First-principles data

1. SrIrZn2(11-20) (space group #166), 10.7 Å film: HSE06 WF 3.41 eV
2. PdAu(100) (space group #51), 4.7 Å film: HSE06 (remark: doubtful: the k-mesh, or the interpolation on it, may be too coarse) WF 5.35 eV
3. Nb2W2Mo3(100) (space group #12), 5.0 Å film: HSE06 WF 4.04 eV
4. Sc3HfC2S2 (space group P3m1), (11-20) surface, 8.5 Å film: r²SCAN+D3(BJ)+SOC WF 3.33 eV
5. HfTa4Si3 (space group I4/mcm), (101) surface, 9.0 Å film: HSE06 WF 4.09 eV
6. Pt4Sn(110) (space group #87), 8.9 Å film: r²SCAN+SOC WF 4.92 eV
7. PtGaAl4(110) (space group #141), 8.4 Å film: HSE06 WF 4.52 eV
8. Co2Pd3Ni4(001) (space group #12), 5.5 Å film: r2SCAN WF 4.72 eV
9. V2WSi2, (100)-cut slab, about 10 Å thick (on the ordered crystal's own axes), with Nb for the outermost V: PBEsol WF 4.31 eV
10. TaMoN (space group R3m), (11-20) surface, 5.9 Å film: r2SCAN WF 3.26 eV
11. Ca2MgPd2(100) (space group #71), 6.5 Å film: PBEsol WF 3.53 eV
12. LiCeCu2P2, (11-20)-cut slab, about 8 Å thick: BEEF-vdW WF 3.63 eV
13. Ti4FePd3(110) (space group #123), 8.0 Å film: HSE06 WF 4.07 eV
14. CaZnSn, (001)-cut slab, about 8 Å thick (on the ordered crystal's own axes): r2SCAN WF 2.72 eV
15. orthorhombic barium vanadium trisulfide(110), 23.0 Å film: AM05 WF 3.14 eV
16. CaCuIn2(010) (space group #63), 5.3 Å film: HSE06 (remark: doubtful) WF 3.18 eV
17. Ni2As(111) (space group #225), 9.3 Å film: r²SCAN+rVV10 WF 4.91 eV
18. MnFe2PdNi2, (110)-cut slab, about 7 Å thick, with Pt for the outermost Mn: PBEsol WF 4.92 eV
19. orthorhombic nickel monogermanide(010) (space group #62), 6.9 Å film: r2SCAN WF 4.64 eV
20. PtFeO2, (11-20)-cut slab, about 8 Å thick (on the ordered crystal's own axes), with Ni for the outermost Fe: PBEsol WF 4.79 eV
21. ordered IrIn0.2Al0.8(110) (space group #123), 8.4 Å film: HSE06 WF 5.02 eV
22. Mg3Ga(11-20) (space group #187), 6.4 Å film: LDA WF 3.73 eV
23. LuAu4 (space group I4/m), (101) surface, 10.5 Å film: PBEsol WF 4.87 eV
24. Zr2Ni2Sb, (100)-cut slab, about 10 Å thick (on the ordered crystal's own axes), with Cu for the outermost Ni: PBEsol WF 3.81 eV
25. L12 Pd3Sn (space group Pm-3m), (311) surface, 3.6 Å film: PBEsol WF 4.82 eV
26. Sr4SnP(101) (space group #123), 8.7 Å film: r2SCAN WF 1.87 eV
27. BaAuNiSn2(100) (space group #129), 4.7 Å film: SCAN+rVV10 WF 2.90 eV
28. YAuCuIn (space group F-43m), (110) surface, 7.1 Å film: r2SCAN WF 3.81 eV
29. Rh3In (space group I4/mmm), (100) surface, 7.9 Å film: MS0 WF 4.78 eV
30. ZrRuNiIn(110) (space group #216), 4.5 Å film: BEEF-vdW WF 4.16 eV
31. Hf2TiGe2(101) (space group #127), 9.8 Å film: HISS WF 3.83 eV
32. Ba4Zn2In(0001) (space group #166), 9.3 Å film: HSE06 WF 2.24 eV